Computed values

- Sr2WN3 in C2/c, No. 15: r²SCAN mean Bader basin volume (Sr) 17.5 Å³, mean Bader basin volume (W) 13.7 Å³, mean Bader basin volume (N) 16.9 Å³
- 3R-LiTiS2 in R-3m: r²SCAN mean Bader basin volume (Li) 3.5 Å³, mean Bader basin volume (Ti) 9.5 Å³, mean Bader basin volume (S) 26.0 Å³
- C9H10N4O in P-1, No. 2: r²SCAN+rVV10 gap slope with pressure -59.1 meV/GPa, theoretical gap slope with log volume 0.62 eV, theoretical least direct gap slope with log volume 0.53 eV, hydrostatic bulk modulus 10.5 GPa
- LaY6Sc2 in P-62m, No. 189: r²SCAN mean Bader charge (La) -0.96 e, mean Bader charge (Y) 0.37 e, mean Bader charge (Sc) -0.62 e
- Ca3Ga2Sn2 in Immm, No. 71, 119Sn Mössbauer effect: r²SCAN isomer shift against CaSnO3 or SnO2 (Sn) 1.85 mm/s, quadrupole splitting (Sn) 0.67 mm/s, field gradient Vzz (Sn) -7.70 ×10²¹ V/m², field gradient's asymmetry (Sn) 0.58
- Ca4Ti4O11 in P1, No. 1: HSE sizes of the largest moments within atomic spheres (Ti) 0.69 μB
- CaBiF5 in C2/c, No. 15: r²SCAN volume 18.6 Å³/atom
- SrMg2Ge2 in I4/mmm: r²SCAN interband ε2 (3 eV) 14, interband ε2 (5 eV) 6.8
- Sc12Fe6Al in Im-3, No. 204: r²SCAN formation energy -0.03 eV/atom
- D03 Fe3Co: r²SCAN plasma frequency 6.31 eV, rms Fermi velocity 7.42 ×10⁵ m/s, resistivity times mean free path 10.4 ×10⁻¹⁶ Ω m², spin polarisation of current 60 %
- Hf6FePt2 in Amm2, No. 38: r²SCAN interband ε2 (0.5 eV) 103, interband ε2 (0.75 eV) 72, interband ε2 (1 eV) 46, interband ε2 (1.25 eV) 35, interband ε2 (1.5 eV) 26, interband ε2 (2 eV) 19
- CaScPt2Zn in I-4m2, No. 119: r²SCAN states at Fermi level with spin-orbit coupling 0.45 per eV per atom, cohesive energy with spin-orbit coupling 4.52 eV/atom